Simulation summary

HSE predicts that ordered Mg$_{0.5}$Hg$_{0.5}$Te (space group P3m1, no. 156) has a calculated minimum direct band gap of 1.001 eV and a reciprocal of the direction-averaged inverse hole effective mass of 0.212 m0.

r2SCAN+rVV10 predicts that SnTe (tin telluride) (space group Pnma, no. 62) (-2% biaxial strain in the (100) plane) has a maximum distance from Te to its first-shell neighbors of 2.975 Å and a strain perpendicular to the (100) plane of 0.627 %.

r²SCAN predicts that B2 rhodium aluminide (space group Pm$\bar{3}$m, no. 221) has a mean density of states in a window of roughly ±0.2 eV centred on E$_F$ of 0.250 states/eV per atom and a Fermi velocity averaged over the Fermi surface of 5.479 10⁵ m/s.

MACE-MPA-0 (machine-learned potential) predicts that Au2 In1 Pt1 (space group P4/mmm, no. 123) has a lowest Γ-point phonon frequency excluding acoustic modes (imaginary reported as negative) of 60.84 cm⁻¹.